| Crystal | Space group | Case | Method | Remark | Result |
|---|---|---|---|---|---|
| surface dissociation step AlCl₂* + * → AlCl* + Cl* on Al/Ir-terminated IrAl(110) | - | - | RPBE//rev-vdW-DF2 | this method puts whole depositions too far uphill | reaction energy (each species adsorbed separately) 0.18 eV |
| gas-phase reaction between RhCl(PF₃)₂ and atomic H yielding Rh(PF₃)₂ and HCl by abstraction | - | - | ωB97M-V//ωB97X-D3(BJ) | this method missed its lab check on activation energies; the saddle lies below the separated products; part of the path wasn't followed, so the barrier may be higher | transition-state enthalpy at 298 K (relative to the separated reactants, doublet path) -125.7 kJ/mol |
| Si₃H₈(ads) → SiH₃SiHSiH₃(ads) + H(ads) on Si-terminated PtSi(011) (axes b < a < c) | - | - | harmonic transition-state theory on rev-vdW-DF2 | this method missed its lab check on barriers | log10 of the forward rate constant in s⁻¹ (200 °C) 11.3; log10 of the forward rate constant in s⁻¹ (300 °C) 11.4; log10 of the forward rate constant in s⁻¹ (400 °C) 11.5; log10 of the backward rate constant in s⁻¹ (300 °C, per site at unit coverages) -0.8; log10 of the reaction probability per collision from the gas (300 °C) -1.1 |
| amorphous HfO₂ with 6.7 OH groups/nm² | - | F atom (bonded to C, and to Hf of the surface) of intact adsorbed hexafluoroacetylacetone (enol), θ = 0.84 nm⁻² | r2SCAN on r2SCAN+rVV10 geometries | one small patch, and a learned potential made the glass; at best metastable, as a reacted form is lower; a bond of the surface opens | Bader charge of F (ground state) -0.67 e; Bader charge of F (with the core hole, counting its charge) 0.04 e; adsorbate's gain of Bader electrons with the core hole (which overstates the charge transfer) 0.14 |
| loss of one H atom from adsorbed CH₃NHC to the W(110) surface, leaving CH₃NC* and H* | - | - | r2SCAN+rVV10//rev-vdW-DF2 | the same calculation in rev-vdW-DF2 missed its lab check | activation barrier from the adsorbed reactant 1.14 eV |
| bond scission in a free Ir(SiH₃)(CO)₂ molecule to form Ir(SiH₃)(CO) and CO | - | - | ωB97M-V//ωB97X-D3(BJ) | not checked against measurements | bond dissociation energy at 0 K 1.95 eV |
| amorphous InGaZnO4 (cooled at 3 K/ps) | - | Zn atom (neighbours O at 1.93, 1.93, 2.04 and 2.05 Å; H at 1.74 Å; nearest metal In at 2.90 Å; 1.74 Å from the defect) at interstitial H (charge 0; as H on metal; nearest metals Zn at 1.7 Å, In at 2.4 Å, Ga at 2.5 Å, Ga at 2.6 Å and In at 3.0 Å) | LAK on r2SCAN geometries | a learned potential made the glass; this form is never the stable one in HSE06 | net s spin on the atom (in its PAW sphere) -0.016 electrons; net p spin on the atom (in its PAW sphere) -0.003 electrons; net d spin on the atom (in its PAW sphere) 0.083 electrons |
| bond scission in a free HfF₄(NH₃) molecule to form HfF₄ and NH₃ | - | - | ωB97M-V//ωB97X-D3(BJ) | not checked against measurements | bond dissociation energy at 0 K 1.03 eV |
| amorphous TiO₂ with 4.1 OH/nm² | - | reaction Ru(C6H6)(chd) → Ru(C6H6)* + chd (Ru(C6H6)(chd) = (benzene)(1,3-cyclohexadiene)ruthenium), lateral cell area: 1.46 nm² | rev-vdW-DF2//r2SCAN+rVV10 | not checked against measurements; its electronic state is in doubt; one patch of a glass that a learned potential made; other bonds change too | reaction energy (from the separated reactants to the separated products) 1.68 eV |
| rock-salt MgO with 4 Be for Mg in 16 formula units | - | one quasi-random cell, (001) film at 0% biaxial strain, space group P1, pseudocubic axes a ≤ b | PBEsol on r2SCAN+rVV10 geometries | not checked against measurements | mean Born effective charge of O along a -1.94 e; mean Born effective charge of O along b -1.95 e; mean Born effective charge of O along c -1.94 e |
| an O vacancy with added N near the interface of amorphous HfO2 on amorphous InGaZn4O7 | - | 1.0 Å into the amorphous HfO2 from interface 1 | r²SCAN | one site in one model; the defect moves or rebonds away from this site; a lower structure may be missing; a nearby site is lower; a lower state of another sort isn't counted; includes a wider rearrangement of the stack; not checked against measurements | binding energy (positive if bound) relative to a free N atom (Fermi level at the VBM of amorphous InGaZn4O7) 2.09 eV |
| hafnium orthosilicate (HfSiO₄) | I4₁/amd | migration of the nitrogen interstitial, path: the lowest for long-range travel along one line, charge -3 | HSE06 | a rival form or path lies close; not checked against measurements | migration volume (positive if pressure raises the barrier) -4.9 Å³; slope of the migration barrier with tensile biaxial strain in the (001) plane 146 meV/%; slope of the migration barrier with tensile strain under uniaxial stress along [100] (minimum over orientations) 69 meV/%; slope of the migration barrier with tensile strain under uniaxial stress along [100] (maximum over orientations) 70 meV/% |
| second transition state in the aqueous cleavage of the Si-O bond of SiF3-OB(OH)3⁻ (a cluster model of borosilicate glass) by acid hydrolysis with H3O⁺ | - | 3 further explicit waters, etchant at 1 mol/L, associative path; at this point: H transfer | ωB97M-V/SMD//B3LYP-D4 | - | Si-O Wiberg bond order (bond to the leaving group) 0.72; intrinsic atomic orbital charge on the central Si 2.01 e; intrinsic atomic orbital charge on the leaving O -0.91 e |
| gas-phase dissociative ionization e⁻ + n-C3F7 → CF3CF2CF⁺ (rearranged) + F + 2 e⁻ | - | parent molecule: heptafluoropropyl radical | B2GP-PLYP-D3(BJ)//ωB97X-D3(BJ) | not checked against measurements | thermochemical threshold energy at 0 K 13.87 eV |
| nickel disilicide (NiSi₂) | Fm-3m | phosphorus atom occupying a silicon lattice site | RPBE | not checked against measurements; the real crystal may never be dilute in its defects | formation energy relative to that of P's most stable site (extreme Ni-rich limit, where a native defect costs no energy) 0.00 eV; formation energy relative to that of P's most stable site (extreme Si-rich limit, where a native defect costs no energy) 0.08 eV; formation energy relative to that of P's most stable site (chemical potentials midway between their two extremes) 0.00 eV |
| the reaction NbCp(CO)* → Nb(CO)* + (Cp)* on Si-terminated NbSi2(10-12) | - | - | optB88-vdW//rev-vdW-DF2 | the same calculation in rev-vdW-DF2 missed its lab check; the surface itself rearranges; the barrier may be too low, as DFT didn't follow the whole path | activation barrier from the adsorbed reactant 2.92 eV |